r2SCAN ΔSCF on r2SCAN+rVV10 geometries run on bare Co(0001) slab, surface Co atom (bonded to 9 Co, and to F of the adsorbate; level with the adsorbate-free surface's top heavy atom; one of 7 alike) beside the adsorbed product of the step WF6 → WF5* + F*, coverage 1.19 × 10¹⁴ cm⁻² (remark: its lab check passed, but had no case like this; the product may have lower forms; about the mean of a spin-split line) finished: Co 2p3/2 BE shift from the substrate signal = -0.10 eV, Co 2p3/2 initial-state shift vs. the substrate line = -0.14 eV, Co 2p3/2 XPS shift due to final-state effects, measured from the substrate's own peak = 0.04 eV
PBE0-D3(BJ) on r2SCAN+rVV10 geometries run on a-Ga2O3, reaction Ga-O + H2 → Ga-H + H-O of one molecule with one Ga-O bond, for the bond with the lowest-lying transition state identified (remark: barely checked against measurements; a learned potential made the glass; probably about 0.2 eV too low, to judge by coupled cluster on molecules; the search is unsure in glasses with a metal; reducing the cations instead may be far more favourable) finished: reaction barrier measured from the molecule's most stable state beside the bond = 0.24 eV
RPBE//rev-vdW-DF2 run on reaction Rh(CH2CHCHCH2)(Cp)* → Rh(CH2CHCHCH)(Cp)* + H* on Rh(111) precovered with 1.9 (Cp) per nm², 1.57 nm² surface supercell (remark: it binds differently on the clean surface) finished: transition-state energy relative to that on the clean surface, both referenced to the gas phase = 1.80 eV
RPBE + transition-state theory with a kT/h prefactor run on O vacancy near the interface of Al-doped HfO2/SiO2 on Si(001), 2.3 Å into the amorphous SiO2 from interface 2, the first interface of SiO2 with HfO2, total charge 0, reaction: Si-Si + H2 → Si-H + H-Si (remark: one path at one site in one model; not checked against measurements) finished: order of magnitude, log10(k/s⁻¹), of the forward rate with zero-point vibrational energy correction at 125 °C = -10.6, order of magnitude, log10(k/s⁻¹), of the forward rate with zero-point vibrational energy correction at 400 °C = -0.7, log10 kr (s⁻¹, ZPE-corrected, T = 125 °C) = -16.3, log10 kr (s⁻¹, ZPE-corrected, T = 400 °C) = -4.2
PBEsol + harmonic transition-state theory on rescaled r2SCAN geometries and vibrations run on IrAl [Pm-3m, No. 221], Br_{i} diffusion, p(HBr) = p(H2) = 1 bar, assuming a dilute solution and no compound formation (remark: not checked against measurements; the real crystal is probably full of vacancies, unlike this ideal one; the small cell strains the interstitial, raising its energy; the small cell strains the saddle, raising its energy) finished: log10 permeability in atoms/(m·s) at 100 °C = -141.3, log10 permeability in atoms/(m·s) at 400 °C = -70.8, log10 permeability in atoms/(m·s) at 800 °C = -38.0
HSE run on alpha-Al2O3, C_{O}–C_{O}, charge -1, spin 1/2, about C1 symmetry, nucleus: Al with 5 O at 1.87 to 2.05 Å and 1 C at 1.92 Å, 2.76 Å from the atom with the most spin finished: ²⁷Al CQ = -9.92 MHz, asymmetry parameter η = 0.47, atomic spin population (Voronoi partitioning) = 0.048 electrons, PAW-sphere s spin population of the atom = 0.019 electrons, site-projected net spin of p character (PAW sphere) = 0.020 electrons, d contribution to the site's PAW-sphere spin magnetisation = 0.006 electrons
r²SCAN run on wurtzite AlN [P63mc], Ge on Al's site next to interstitial N, charge +1, Cs symmetry, local vibrational mode: the only one, mainly a stretch of N-N finished: ν_harm(¹⁵N) − ν_harm(¹⁴N) for isotopic substitution of the defect N = -20.5 cm-1, harmonic mode shift Δν on ¹⁵N labelling of one ¹⁴N site 1.35 Å away from the defect N = -21.8 cm-1
HSE run on GaN, Li_{Ga}–Mn_{Ga}, charge 0, spin 1, about Cs symmetry, nucleus: Li with 4 N at 1.98 to 2.27 Å, part of the defect, 3.24 Å from the atom with the most spin finished: isotropic hyperfine constant a(⁷Li) = 0.82 MHz, anisotropic ⁷Li hyperfine constant b (A∥ = a + 2b) = 0.90 MHz, e²qQ/h for ⁷Li = -0.26 MHz, asymmetry parameter η = 0.13, atomic spin population (Voronoi partitioning) = 0.003 electrons